Calculated properties

Task: estimate the RPBE//rev-vdW-DF2 result for the reaction Ru(cymene)(chd)* → Ru(chd)* + cymene* on Ru(0001) precovered with 5.7 NH per nm² (1.59 nm² cell, chd: 1,3-cyclohexadiene, cymene: p-cymene) (remark: the path may rise further; any barrier to entering the layer is left out; only an estimate, as no saddle converged).
Answer: TS energy vs. gas-phase reactant 2.47 eV

Q: What does rev-vdW-DF2 give for fluorine interstitial in the subsurface region of Mo(100) (1.3 F atoms/nm², most stable site 2.15 to 4.3 Å deep)?
A: The vibrational wavenumber of F in the frozen host (lowest of its three modes) is 361 1/cm, the frequency ν of the second stiffest of the three localized F modes with the host held fixed is 533 1/cm and the highest of three vibrational eigenfrequencies with only the F atom free to move is 536 1/cm.

Task: estimate the harmonic transition-state theory on RPBE//rev-vdW-DF2 result for the reaction HF* → F* + H* on Si-terminated C54-TiSi2(111) precovered with 15.4 F per nm² (1.36 nm² cell) (remark: the surface itself rearranges; the layer rearranges into a lower form than its reference; the layer has a lower arrangement that the search missed; counts from the reactant's rearranged layer; may include a further rebuilding of the surface).
Answer: log10 k_fwd (s⁻¹) at 200 °C 3.4, log10 k_fwd (s⁻¹) at 300 °C 4.9 and log10 k_fwd (s⁻¹) at 400 °C 5.9

Task: estimate the HSE06 result for AlN in the wurtzite structure with 25% Mg and 25% Hf cation substitution and sequential dopant filling of adjacent basal planes (stress-free, Al24Mg12Hf12N48 cell) (remark: not checked against measurements).
Answer: lattice constant a 3.272 angstrom and c-axis lattice constant 5.227 angstrom

Task: estimate the transition-state theory on rev-vdW-DF2//r2SCAN+rVV10 result for the etch step (*O)2SiF2 + Cl2(g) → (*O)SiClF2 + *OCl (Cl2 breaking the Si-O back bond; once the site has reacted with 1 HF) on amorphous SiO₂ slab terminated with OH at an areal density of 4.1 nm⁻² (at the Si that starts bonded to F at 1.57, F at 1.58, O at 1.60 and O at 1.61 Å, whose 1.60 Å bond breaks, 1.45 nm² cell) (remark: r2SCAN+rVV10 missed its lab check on barriers; a higher saddle may lie on the way; a lower path may exist; a spin crossing wasn't calculated; one patch of a glass that a learned potential made; one site of one small amorphous model; the surface is metastable, as it has a lower form).
Answer: log10 of the reaction rate per free site in s⁻¹ from the gas phase at 1 Torr and 25 °C -42.6, log10 of the reaction rate per free site in s⁻¹ from the gas phase at 1 Torr and 250 °C -23.4, log10 of the reaction rate per free site in s⁻¹ from the gas phase at 1 Torr and 600 °C -13.0, log10 of the rate constant in s⁻¹ for passage from the adsorbed state through the TS at 25 °C -39.7, log10 of the rate constant in s⁻¹ for passage from the adsorbed state through the TS at 250 °C -17.5 and log10 of the rate constant in s⁻¹ for passage from the adsorbed state through the TS at 600 °C -5.6

Q: What does RPBE give for NiAl in Pm-3m (under a constant hydrostatic tension of 2 GPa, in tension along [100], other stresses relaxed, stress and strain counted from the hydrostatic state)?
A: The σ_true at 30% tensile strain is 16.3 GPa, the σ_true at 32.5% tensile strain is 18.9 GPa, the σ_true at 35% tensile strain is 21.5 GPa and the σ_true at 37.5% tensile strain is 23.9 GPa.

Task: estimate the r2SCAN with semicore states result for an In atom (bonded to 5 O at 2.06 to 2.20 Å) (the lower in coupling of 2 such) in amorphous indium gallium zinc oxide with an atomic ratio of In:Ga:Zn = 3:2:1 (defect-free, quenched sample 8) (remark: such values missed their lab check, which had only other elements; a learned potential made the glass; the sign means little, as η is near 1).
Answer: C_Q(¹¹⁵In) 182 MHz

Task: estimate the harmonic transition-state theory on RPBE//rev-vdW-DF2 result for H loss from AlH(CH₃)₂* to give Al(CH₃)₂* and H* on the Al-terminated (001) facet of θ-CuAl₂ already covered by 6.8 I adatoms per nm² (1.46 nm² cell) (remark: the surface itself rearranges; an adsorbed state may be short-lived; the layer rearranges into a higher form than its reference, and a lower one may exist).
Answer: log10 k_fwd (s⁻¹) at 200 °C 6.8, log10 k_fwd (s⁻¹) at 300 °C 7.9 and log10 k_fwd (s⁻¹) at 400 °C 8.7

Q: What does r²SCAN give for a Co_{Al} center in NbAl₃ in I4/mmm (the lowest of the inequivalent sites) (remark: not checked against measurements)?
A: The solution energy of Co relative to bulk Co and bulk Al is 1.11 eV.

Q: What does LAK on r2SCAN geometries give for Ce-substituted ZnO (P63mc, Zn-site dopant fraction 2.78%, dopant concentration 1.2×10²¹ cm⁻³) (periodic array of neutral dopants, at the undoped r2SCAN lattice, site symmetry m, no spin-orbit coupling) (remark: not checked against measurements; another form is close in energy, and other methods may prefer it)?
A: The mean energy of the second-lowest majority-spin Ce f level in the conduction band (above the valence band edge) is 4.08 eV, the bottom of the second-lowest majority-spin Ce f level in the conduction band (above the valence band edge) is 3.47 eV, the top of the second-lowest majority-spin Ce f level in the conduction band (above the valence band edge) is 4.66 eV, the filling of the second-lowest majority-spin Ce f level in the conduction band is 0.0 % and the share on Ce of the second-lowest majority-spin Ce f level in the conduction band is 80 %.

Task: estimate the HSE06 on r2SCAN geometries result for an O atom (bonded to 2 In and 1 Ga; 2.72 Å from the defect) at interstitial H (charge -1; as a hydroxyl; nearest metals Ga at 2.3 Å, In at 2.6 Å, In at 2.8 Å, Ga at 3.0 Å and In at 3.3 Å) in amorphous In-Ga oxide (In:Ga = 3:1) (remark: such values missed their lab check; a learned potential made the glass; the structure isn't a minimum in HSE06; it may ionize in a larger cell; metals trap two of the electrons, and in HSE06 such forms are almost never as stable as charge +1; includes a lasting rearrangement of the glass).
Answer: ¹⁷O C_Q 5.13 MHz

Q: What does DD-RSH-CAM give for an As_{S} center in Ge₄Se₃S in P-1 (an ordered alloy) (remark: may be too deep; this method missed its lab check)?
A: The ε(-/0) − E_v is 0.20 eV.

Task: estimate the r2SCAN+rVV10//rev-vdW-DF2 result for the elementary step CHCC* → CH* + C2* on Ti₅Si₃(0001) with mixed Si/Ti termination (remark: the same calculation in rev-vdW-DF2 missed its lab check; run without spin, with rev-vdW-DF2's change with spin added; the program warned about an electronic state).
Answer: energy barrier for the surface reaction from the adsorbed initial state 1.50 eV

Q: What does HSE06-D3//r2SCAN+rVV10 give for ZrCl₄ adsorbed on a bare amorphous HfO₂ slab (coverage 0.84 per nm², intact) (remark: not checked against measurements; partly dissociated, with a bond stretched by over 18%; one small patch, and a learned potential made the glass; at best metastable, as a reacted form is lower in r2SCAN+rVV10)?
A: The binding energy to the surface (negative if bound) is -4.00 eV.

Task: estimate the rev-vdW-DF2 with HSE06 band edges result for a Clᵢ center in orthorhombic Sb₂Se₃ in Pnma (with the pure elements as reservoirs) (remark: a lower state may be missing; not converged with the cell's size; not checked against measurements).
Answer: defect formation energy at mid-gap -0.18 eV and most stable charge state with the Fermi level at midgap -1 e

Q: What does ωB97M-V/SMD//B3LYP-D4 give for the aqueous cleavage of the Sn-O bond of Sn(OH)-OSnOH (a cluster model of SnO) by H3PO4 (3 further explicit waters, etchant at 1 mol/L, a path on which the metal first binds the new group) (remark: this method missed its lab check; includes the metal's uptake of water; the metal may hold too few waters; forms with a further bridge, which can be much lower, were left out)?
A: The ΔG(separated reactants → reactant complex) at 25 °C is -99.6 kJ/mol, the ΔG of TS1 for Sn-O bond formation at 25 °C with respect to the separate reactants is -90.2 kJ/mol, the ΔG(INT) relative to isolated reactants (bond unbroken, new metal-bound group other than H₂O, T = 25 °C) is -123.2 kJ/mol and the free energy of the product complex with respect to the isolated reactants at 25 °C is -102.2 kJ/mol.

Q: What does r²SCAN give for an O atom (bonded to 4 Zn; 2.72 Å from the defect) at interstitial H (charge -1; as H on metal; nearest metals Zn at 1.7 Å, Zn at 1.7 Å, Zn at 2.6 Å, Zn at 2.7 Å and Zn at 2.9 Å) in amorphous oxide of In and Zn in the atomic ratio 1:2 (remark: not checked against measurements; a learned potential made the glass; usually not the lowest form at this charge; includes a lasting rearrangement of the glass; without the cell's charged background, about 0.2 eV higher per unit of positive charge; with the core hole its sign may differ)?
A: The initial-state contribution to the O 1s binding energy shift from the average over O atoms in the defect-free film is -0.14 eV and the initial-state chemical shift of the O 1s XPS binding energy from the same atom's defect-free value is 0.00 eV.

Q: What does ωB97M-V/SMD//B3LYP-D4 with 12 explicit outer waters and a learned potential's vibrations give for the aqueous conversion of [Fe(C2H3O2)2(H2O)4] (octahedral, quintet, ligand bound by 2 carboxyl O) to [Fe(C2H3O2)2(H2O)3] (octahedral, quintet, ligand bound by 3 carboxyl O) (balanced by liquid water; ligand, in any protonation state: acetate) (remark: not checked against measurements; unsure by about 10 kJ/mol)?
A: The standard-state Gibbs free energy change (25 °C) is 1.0 kJ/mol.

Q: What does r2SCAN with semicore states give for an O atom (bonded to 3 In and 1 Zn at 1.96 to 2.18 Å) in amorphous In-Ga-Zn oxide (In:Ga:Zn = 10:1:1) (defect-free, quenched sample 6) (remark: such values missed their lab check; a learned potential made the glass)?
A: The ¹⁷O C_Q is -2.73 MHz.

Task: estimate the r2SCAN ΔSCF result for a nearest-neighbor S_{N}–B_{Al} pair in wurtzite AlN in P6₃mc (charge +1, atom: S with 1 B at 2.06 Å and 3 Al at 2.23 to 2.26 Å, part of the defect) (remark: such values missed their lab check, which had only other elements).
Answer: ΔE_B(S 2p) relative to S_N (q = +1) -0.14 eV, S 2p initial-state CLS vs. S_N (q = +1) 0.01 eV and final-state contribution to the S 2p core-level shift relative to S on the N site in charge state +1 -0.15 eV

Task: estimate the r2SCAN+rVV10 result for the reaction PH3(g) → PH2* + H* (dissociative adsorption) at two neighbouring top atoms (bare Si and bare Si) on otherwise hydrogen-covered 4H-SiC(0001) (0.98 nm² cell) (remark: its electronic state is in doubt).
Answer: zero-point energy correction to the transition-state energy relative to the separated reactants 0.06 eV, zero-point energy correction to the adsorption energy before reaction 0.10 eV and ΔZPE of reaction (separated reactants → product) 0.09 eV

Q: What does PBEsol at r2SCAN's lattice give for Te on As's site next to interstitial H in zinc-blende GaAs in F-43m (charge 0, C3v symmetry, local vibrational mode: the 2nd highest of 2, a bend or wag of H across its bond to Ga, 2-fold degenerate)?
A: The ω_harm (64-site cell, 1 k-point) is 719 1/cm.

Q: What does RPBE on r2SCAN geometries give for a Sb_{N} center in Ta₂N in P-31m (the lowest of the inequivalent sites, rich limits set by the pure elements or spontaneous vacancies, ignoring other compounds) (remark: not checked against measurements)?
A: The solution energy of Sb under Ta-rich conditions, relative to bulk Sb is 6.85 eV and the solution energy of Sb under N-rich conditions, relative to bulk Sb is 9.20 eV.

Q: What does HSE06 give for N on O's site next to N on O's site in monoclinic ZrO2 in P21/c (charge +2, spin 1, on the O site with 3 Zr at a mean 2.09 Å and the O site with 3 Zr at a mean 2.09 Å, about C1 symmetry, nucleus: N with 1 N at 1.26 Å and 3 Zr at 2.29 to 2.38 Å, part of the defect, 1.26 Å from the atom with the most spin) (remark: the ground state is unsure)?
A: The net p-electron spin within the atom's projector augmented-wave sphere is 0.451 electrons.